r2SCAN+rVV10 run on clean (001) surface of GaAs in the β2(2×4) structure, reaction H2O(g) → OH* + H* (dissociative adsorption) at the two atoms of one dimer (bare As and bare As), at a top dimer, A_cell = 2.55 nm² finished: transition-state interatomic distance of the O–As bond made in the reaction = 2.04 Å, transition-state interatomic distance of the H–As bond made in the reaction = 1.61 Å, d(O–H) at the TS (bond cleaved) = 1.56 Å, νi(TS), lower bound = 937 cm-1